First-principles data

At the PBEsol+D3 level, CuSbCl4 in P2/m, monoclinic (remark: doubtful) shows a hole mass (harmonic mean over directions) of 1.084 m_e.
According to LDA, GeBr4 in P-43m, cubic (ε_biax = +3% in the (001) plane) (remark: doubtful) has a hole mass (harmonic mean over directions) of 2.144 m_e.